Computed values

HSE06 run on NaAgZnSnS4 in I-4 finished: crystallographic density Dx = 3.831 g/cc, mean nearest-neighbor separation = 2.445 Å, unit-cell parameter a = 5.491 Å, c-axis lattice parameter = 12.74 Å, avg. distance from Ag to its 4 NNs = 2.595 Å, avg. distance from Na to its 4 NNs = 2.687 Å